Simulation summary

When a Co atom (bonded to 4 C and Co) of intact adsorbed dicobalt hexacarbonyl tert-butylacetylene on bare NiSi(010), in the setting Pnma, whose b is the shortest axis (coverage 0.44 per nm²) is calculated with PBEsol ΔSCF on r2SCAN+rVV10 geometries (remark: its lab check passed, but had no case like this; the thin slab distorts; the surface is metastable, as it has a lower form; partly dissociated, with a bond stretched by over 18%; its calibration, in a metal, may not carry over; a bond of the surface opens; less sure for a transition metal in a compound), the Co 2p3/2 BE (vs. EF, one-point calibration to experiment) is 779.78 eV. We ran PBEsol ΔSCF on r2SCAN+rVV10 geometries on a surface Hf atom (bonded to 6 O, and to F of the adsorbate; 1.2 Å below the adsorbate-free surface's top heavy atom) beside reacted XeF2 (split into Xe (on Hf) and 2 × F (on Hf)) on bare m-HfO2(001) surface (coverage 0.95 per nm²) (remark: its lab check passed, but had no case like this; the surface is metastable, as it has a lower form; other products may be lower; less sure for a transition metal in a compound) and found that its XPS chemical shift of Hf 4f7/2 from the substrate component is -0.01 eV. When an M-phase (P21/c) HfO2 (001) film with 6 layers of metal ions and vacuum on both sides (2×1 cell, bare, doped with 2 Al for Hf and 1 O vacancy per 53 Å² cell, dopants in the second cation layer) is calculated with one-shot HSE06 on r2SCAN+rVV10 orbitals and geometries (remark: not checked against measurements; the k-mesh can miss a band edge), the vacuum level on the side nearer the dopants minus the valence band edge energy is 8.77 eV, the E_vac − E_CBM at the surface near the dopants is 3.38 eV and the calculated VBM–CBM gap (counting any surface states) is 5.4 eV. We ran DFT-r2SCAN on N on O's site next to Sn on In's site in InGaZnO4 (P2/m) (with its cations ordered, on the In site with 6 O neighbours at a mean 2.19 Å and the O site with 1 Ga + 3 In neighbours at a mean 2.15 Å, net spin 1 μB at charge +3 and 2 μB at charge +2, in a metastable form at charge +2) (remark: it has rearranged away from the named sites; one charge is never the lowest (negative U); the pair isn't bound at some charges; from an extrapolated curve; such values missed their lab check) and found that its relaxation energy in charge state +2, from the equilibrium geometry of charge state +3 is 1.00 eV. We ran optB86b-vdW on r2SCAN geometries on Be replacing Ti in C1 N1 Ti2 (I41/amd) (an ordered alloy) (remark: not checked against measurements) and found that its solution energy of Be relative to bulk Be and bulk Ti is 3.66 eV. When Cr on Zn's site in MgZnO2 (Pmc21) (an ordered alloy, with the pure elements as reservoirs) is calculated with DFT-HSE06 (remark: a hybrid suits this metal reservoir poorly; not checked against measurements), the E_form (EF at midgap) is -0.96 eV, the stable charge state q at midgap EF is 1 e, the defect formation energy at the valence band maximum (q = +2) is -4.57 eV, the defect formation energy at the valence band maximum (q = +1) is -2.90 eV and the defect formation energy at the valence band maximum (q = 0) is 0.42 eV. When the splitting of adsorbed CO into carbon and oxygen adatoms on the (321) surface of molybdenum precovered with 9.0 CO per square nanometer (1.11 nm² cell) is calculated with RPBE//rev-vdW-DF2 (remark: the layer has a lower arrangement that the search missed; the surface itself rearranges; counts from the reactant's rearranged layer; the search may have missed a lower arrangement of the layer; any barrier to entering the layer is left out; no saddle was found on the path), the apparent activation energy along the proposed path, relative to the reactant in the gas phase is -0.69 eV. We ran RPBE ΔSCF on r2SCAN+rVV10 geometries on a C atom (bonded to H and 2 C, and to W of the surface; one of 2 alike) of intact adsorbed (benzene)(1,3-cyclohexadiene)ruthenium on clean W(110) (coverage 0.88 per nm²) (remark: not checked against measurements; partly dissociated, with a bond stretched by over 18%) and found that its core-level C 1s binding-energy shift (relative to C bonded to H, 2 C and Ru in gaseous Ru(C6H6)(chd), a mean over 6 such atoms, after adding the adsorbate-free surface's work function) is -1.84 eV. We ran DFT-r2SCAN on a Ga atom (bonded to 4 O and 1 H; to 5 O without the defect; 1.87 Å from the defect) at an O vacancy holding one H (charge +1; as H on metal; the missing O was bonded to 1 In and 3 Ga; nearest metals Ga at 1.9 Å, Ga at 1.9 Å, Ga at 2.2 Å, In at 2.3 Å and Ga at 3.4 Å) in a-In-Ga-O (cation ratio In:Ga = 1:2) (remark: not checked against measurements; a learned potential made the glass; without the cell's charged background, about 0.2 eV higher per unit of positive charge; with the core hole its sign may differ) and found that its initial-state Ga 1s binding energy relative to the average for gallium in the defect-free film is 0.36 eV and its initial-state chemical shift of the Ga 1s XPS binding energy from the same atom's defect-free value is 0.66 eV. We ran DFT-PBEsol on the band of the rock of CH3 bonded to N (mixed with the antisymmetric N-C stretch of CH3 bonded to N; the 3rd highest in wavenumber of 3 such; 6 modes per cell) at the reacting site after the step Ge-H* + Hf(NMe2)4 → Ge-Hf(NMe2)3* + HNMe2 on H/Ge(111) at 1 ML coverage (one H atop each surface Ge) (1.2 nm² cell) (remark: the product may have lower forms) and found that its intensity-weighted centroid of the harmonic frequencies is 1039 1/cm. When an O atom (neighbours Ga at 1.91 Å (which has 4 O), Ga at 1.93 Å (5 O), Ga at 2.24 Å (5 O), Ga at 2.27 Å (5 O); 1.55 Å from the defect) at an O vacancy (charge +2; the missing O was bonded to 3 Ga; nearest metals Ga at 1.7 Å, Ga at 2.0 Å, Ga at 2.8 Å, Ga at 3.3 Å and Ga at 3.3 Å) in amorphous Ga2O3 is calculated with LAK with a full core hole on r2SCAN geometries (remark: such values missed their lab check; a learned potential made the glass; includes a lasting rearrangement of the glass), the O K-edge XANES onset shift (same atom, with defect minus without) is -0.80 eV and the defect-induced shift of the same atom's O K-edge absorption centroid is -1.10 eV. We ran binary-encounter-Bethe (BEB) theory on G0W0 levels//ωB97X-D3(BJ) on gaseous InCl2(NH3) (name: amminedichloroindium) (remark: not checked against measurements) and found that its total cross section for ionization by electron impact at 10 eV is 0.220 Å², its total cross section for ionization by electron impact at 12 eV is 0.988 Å², its total cross section for ionization by electron impact at 15 eV is 3.26 Å², its total cross section for ionization by electron impact at 20 eV is 6.55 Å², its total cross section for ionization by electron impact at 30 eV is 10.9 Å² and its total cross section for ionization by electron impact at 50 eV is 14.3 Å².